Q: What does r²SCAN give for Fe5Co2Ni (R3m)?
A: The lattice parameter a is 4.013 angstrom, the c-axis length is 19.71 angstrom, the ρ is 8.259 g/cm³, the mean distance to the closest neighbouring atom is 2.439 angstrom, the shortest Ni–X distance (X in the first shell) is 2.463 angstrom and the distance from Ni to its farthest first-shell neighbor is 2.497 angstrom.

Task: estimate the GGA-PBEsol result for ZnGaAlSe3Te (P1, triclinic).
Answer: lattice parameter a 5.619 angstrom, b 5.638 angstrom, c-axis length 6.762 angstrom, ρ 4.962 g/cm³ and mean distance to the closest neighbouring atom 2.452 angstrom